Simulation summary

| Compound | Space group | Case | Method | Result |
|---|---|---|---|---|
| orthorhombic TiGe2N4 | #62 | - | r2SCAN | mass density 4.85 g/cm3; formation energy with respect to competing phases 52 meV per atom; E_coh 5.14 eV per atom |
| Sc2SnO4 | Pnma | - | r2SCAN+rVV10 | mass density 5.10 g/cm3; formation energy with respect to competing phases 160 meV per atom; E_coh 6.38 eV per atom |
| LuRhO3 | Pnma | - | r2SCAN | mass density 9.73 g/cm3; formation energy with respect to competing phases -34 meV per atom; E_coh 6.03 eV per atom |
| orthorhombic Sr3CuNbN4 | #52 | no spin | r2SCAN | mass density 5.23 g/cm3; E_coh 4.84 eV per atom |